First-principles data

According to DFT-PBEsol, Li4Al3GaC4 [P-43m, #215] (remark: doubtful) has an average ε_∞ of 7.766 and a long-wavelength index of refraction (isotropic average) of 2.787.
According to PBE+D3(BJ), SnGe2S3Se3 [P31m] (remark: doubtful) has an average ε_∞ of 12.03 and a long-wavelength index of refraction (isotropic average) of 3.468.
According to DFT (LDA), B2NP [R3m] has an average ε_∞ of 7.672 and a long-wavelength index of refraction (isotropic average) of 2.770.
At the DFT-PBE level, AlGa2B3N3P3 [P31m, #157] (remark: doubtful) shows an average ε_∞ of 7.769.
According to DFT-PBE, SrCaTi2O6 [I-42m] has an average ε_∞ of 6.341.
According to DFT-PBEsol, Al6GaBP8 [F-43m] (remark: doubtful) has an average ε_∞ of 9.200 and a long-wavelength index of refraction (isotropic average) of 3.033.
According to DFT (r2SCAN), wurtzite GaN [P63mc] has an average ε_∞ of 5.425 and a long-wavelength index of refraction (isotropic average) of 2.329. Measurements on GaN (P63mc) find an electronic permittivity of 5.5 and a refractive index of 2.33 (wurtzite, visible range).
At the DFT-PBE level, Ga2AlP2As [P3m1] (remark: doubtful) shows an average ε_∞ of 10.70.
According to DFT-PBEsol, MgVAsO6 [Cm, #8] has an average ε_∞ of 3.756 and a long-wavelength index of refraction (isotropic average) of 1.938.
At the DFT-PBE level, CsRbSnCl6 [F-43m, #216] shows an average ε_∞ of 2.905, a long-wavelength index of refraction (isotropic average) of 1.704 and a Δn (n_e − n_o) of 0.000.
According to DFT-PBE, CdInAlO4 [R3m, #160] (remark: doubtful) has an average ε_∞ of 4.686 and a long-wavelength index of refraction (isotropic average) of 2.165.
According to DFT-PBEsol, Pb3Hf2TiO9 [P3m1, #156] has an average ε_∞ of 6.577, a long-wavelength index of refraction (isotropic average) of 2.565 and a Δn (n_e − n_o) of -0.070.
According to DFT-PBE, SiGe3O8 [C2, #5] has an average ε_∞ of 2.709 and a long-wavelength index of refraction (isotropic average) of 1.646.
At the PBE+D3 level, HgZn3S2Se2 [Amm2, #38] (remark: doubtful) shows an average ε_∞ of 7.872.
At the PBE+D3(BJ) level, HfZrP2I2 [Pm, #6] shows an average ε_∞ of 11.91 and a long-wavelength index of refraction (isotropic average) of 3.451.
At the DFT-PBE level, CsRbCaZnBr6 [F-43m, #216] shows an average ε_∞ of 3.408.
According to DFT (r2SCAN), SnGe2N4 [P21/m] has an average ε_∞ of 5.190 and a long-wavelength index of refraction (isotropic average) of 2.278.
According to DFT-PBEsol, Cu2ICl [P-4m2] (remark: doubtful: differences from other cells or methods may come from unequal k-meshes, smearings or other settings) has an average ε_∞ of 6.390.
According to DFT-PBEsol, hafnium titanate (HfTiO4) [I-4m2, #119] has an average ε_∞ of 5.414.
At the DFT-PBE level, Ba3SrF4Cl4 [I4mm] shows an average ε_∞ of 2.910, a long-wavelength index of refraction (isotropic average) of 1.706 and a Δn (n_e − n_o) of -0.013.
At the DFT-PBEsol level, Y4MgZnS8 [F-43m, #216] (remark: doubtful) shows an average ε_∞ of 6.171 and a long-wavelength index of refraction (isotropic average) of 2.484.
According to DFT-PBEsol, Mg6As3P [R-3m, #166] (remark: doubtful) has an average ε_∞ of 9.615 and a long-wavelength index of refraction (isotropic average) of 3.101.
At the PBE+D3(BJ) level, HfPI [P3m1, #156] shows an average ε_∞ of 11.28 and a long-wavelength index of refraction (isotropic average) of 3.358.
According to DFT-PBEsol, Li3Cl2Br [Immm] has an average ε_∞ of 3.244 and a long-wavelength index of refraction (isotropic average) of 1.801.
At the DFT-PBE level, CsKCl2 [P4/mmm] shows an average ε_∞ of 2.327, a long-wavelength index of refraction (isotropic average) of 1.525 and a Δn (n_e − n_o) of -0.003.
According to AM05, sodium tetrathioantimonate (Na3SbS4) [I-43m, #217] has an average ε_∞ of 4.735, a long-wavelength index of refraction (isotropic average) of 2.176 and a Δn (n_e − n_o) of 0.000.
At the DFT-PBEsol level, GaAl2As3 [I-4m2, #119] (remark: doubtful) shows an average ε_∞ of 10.81 and a long-wavelength index of refraction (isotropic average) of 3.289.
According to DFT-PBE, Be4Se3S [P-43m] has an average ε_∞ of 5.826, a long-wavelength index of refraction (isotropic average) of 2.414 and a Δn (n_e − n_o) of 0.000.
According to DFT-PBEsol, InGaAl4As6 [C222] (remark: doubtful) has an average ε_∞ of 10.95 and a long-wavelength index of refraction (isotropic average) of 3.308.
According to DFT-PBEsol, ZrSnGeSiO8 [Pm] has an average ε_∞ of 4.528 and a long-wavelength index of refraction (isotropic average) of 2.128.
According to DFT-PBEsol, wurtzite tin monocarbide [P63mc, #186] (remark: doubtful) has an average ε_∞ of 9.863 and a long-wavelength index of refraction (isotropic average) of 3.141.
At the DFT (r2SCAN) level, Ga4Al2P5N [C2, #5] shows an average ε_∞ of 8.711 and a long-wavelength index of refraction (isotropic average) of 2.951.